r2SCAN+rVV10 run on BiCuS₂(015) surface (Pnma) finished: surface energy γ = 0.49 J m-2
r²SCAN run on Hf₉N₈Te₈(0001) surface (R3̄m) finished: surface energy γ = 0.47 J m-2
r2SCAN+rVV10 run on KSbO₂(010) surface (C2/c) finished: surface energy γ = 0.28 J m-2
r²SCAN run on InGaTeO₆(011̄1) surface (P321) (remark: may be polar) finished: surface energy γ = 1.31 J m-2
r²SCAN run on NaPdIn₂(100) surface (Fm3̄m) finished: surface energy γ = 0.16 J m-2
r²SCAN run on FeB (I41/amd), (112) surface finished: surface energy γ = 2.13 J m-2
r²SCAN run on Sr2HfGeO6 (Fm-3m), (210) surface finished: surface energy γ = 1.55 J m-2
r²SCAN run on tetragonal GeAs(101) surface finished: surface energy γ = 0.34 J m-2